DFT results

Compound, Symmetry, System, Method, Remark, Result
Ni3Pd4TiGe4, "P-42m, No. 111", -, DFT (PBEsol), -, lattice constant a 5.115 Å; lattice constant c 6.411 Å; density 9.307 g/cm³; mean distance to the nearest neighbour 2.426 Å; shortest distance between two atoms 2.360 Å
GaPt4Ca2Si3, "P-4m2, No. 115", "neutral Si vacancy defect (VSi) (4-fold site), 40-atom cell", DFT (PBEsol), -, density of states within about 0.4 eV of the Fermi level 0.505 states/eV per atom
VPd, P4/mmm, "(110) surface, 9.4 Å film", r2SCAN meta-GGA, -, surface energy 2.40 J/m2
Hg4S2SeTe, "I-42m, No. 121", "Bi dopant on a Te site (BiTe), 1 in 4", BEEF-vdW, doubtful, net spin moment of the cell 0.260 μB; largest spin moment on one atom 0.060 μB
RhNb4Ti4, "I4/mmm, No. 139", -, PET-MAD-S 1.6 (machine-learned potential), doubtful: the cell is unstable against strain in DFT, shear modulus (Hill average) 36.24 GPa; Young's modulus (Hill average) 99.73 GPa; elastic constant C11 189.1 GPa; elastic constant C12 107.7 GPa; elastic constant C13 103.2 GPa; elastic constant C33 198.5 GPa
Au2RhY, "P4/mmm, No. 123", -, r2SCAN-L, -, density of states within about 0.4 eV of the Fermi level 0.195 states/eV per atom
Al3PdNi2Zr3, "P-62m, No. 189", -, vdW-DF, -, density of states within about 0.4 eV of the Fermi level 0.571 states/eV per atom
TiZr2Si2(1 0 0) slab, "P4/mbm, No. 127", 3.4 Å film, GAM, -, work function 3.52 eV
Sn2AsTe, R-3m, -, OFR2, -, calculated band gap 0.00 eV
NbZrSb, "Pnma, No. 62", "neutral Sb vacancy defect (VSb), 24-atom cell", optB88-vdW, -, density of states within about 0.4 eV of the Fermi level 0.639 states/eV per atom
GaCoFe(1 0 0) slab, "I4mm, No. 107", 7.1 Å film, HSE12s, -, net moment 1.71 μB/atom
BaBi2O4, R-3m, "sheet, 1 layer", r2SCAN+D3(BJ), -, energy of formation -1.73 eV/atom